Computed values

Au1 Cu1 O4 in Amm2 (at p = 2 GPa) was studied in vdW-DF-C09, where its DOS near E_F (about ±0.2 eV) equals 0.581 states/eV per atom.
Within r2SCAN meta-GGA, N2 W1 Zr1 in P-3m1 is found to have a DOS near E_F (about ±0.2 eV) of 0.280 states/eV per atom and an average electron speed at the Fermi level of 3.698 10⁵ m/s.
A two-dimensional (2D) nanosheet of ordered SnS0.5SeTe0.5 was studied in DFT (PBE), where its DOS near E_F (about ±0.2 eV) equals 0.238 states/eV per atom.
Within DFT (PBE), Ag2 Ni1 Sn1 in F-43m is found to have a DOS near E_F (about ±0.2 eV) of 0.414 states/eV per atom and an average electron speed at the Fermi level of 8.074 10⁵ m/s.
Na2HfVO4 in P4/mmm was studied in DFT (PBEsol), where its DOS near E_F (about ±0.2 eV) equals 0.295 states/eV per atom, its near-E_F spin polarization equals 51.21 % and its maximum local spin moment equals 1.828 μ_B.
Within DFT (PBEsol), La2PtO4 in I4/mmm (at 2 GPa) (remark: doubtful) is found to have a DOS near E_F (about ±0.2 eV) of 0.327 states/eV per atom.
Within DFT (PBE), Ba1 O6 Ru1 Sr1 Ti1 in P4mm (-2.25% isotropic strain within the (110) plane) is found to have a DOS near E_F (about ±0.2 eV) of 0.383 states/eV per atom, a strain energy per atom of 14.32 meV/atom and an average in-plane normal stress (+ tensile, − compressive) of -8.050 GPa.
Zr3TiN4 in R-3m was studied in DFT-LDA, where its DOS near E_F (about ±0.2 eV) equals 0.329 states/eV per atom.